Computed values

[GGA-PBEsol] SnGe3Si6 (R3m): bulk modulus = 77 GPa
[r²SCAN] TiHfO6 (Pm) (remark: doubtful): electron effective mass = 3.29 m_e
[GGA-PBEsol] NiRe2O8 (P-3m1), +3% biaxial strain in the (0001) plane, other dimensions held: magnetic moment = 0.18 μB/atom
[GGA-PBEsol] Tl3Ce3Se2STe3 (Cm): magnetic moment = 0.25 μB/atom
[HSE06] TiTaC2 (P-3m1): density of states within about 0.4 eV of the Fermi level = 0.200 states/eV per atom
[GW (G₀W₀@PBE)] AuC2N3 (Cmcm), +2.4% (001) biaxial strain: calculated band gap = 4.17 eV
[HSE06] Al3Rh2 (P-3m1): formation energy = -1.01 eV/atom
[PET-MAD-S 1.6 (machine-learned potential)] Sn2HfGeN4 (Cm) (remark: without LO-TO splitting): highest zone-center phonon = 793 cm-1